First-principles data

compound; system; functional; remark; B 1s BE (vs. E_vac of the adsorbate-free surface, one-point calibration to experiment) [eV]
pristine (-111) facet of m-ZrO2; B atom (bonded to 3 F, and to O of the surface) of intact adsorbed BF3, θ = 0.75 nm⁻²; r2SCAN ΔSCF on r2SCAN+rVV10 geometries; its lab check passed, but had no case like this; 198.98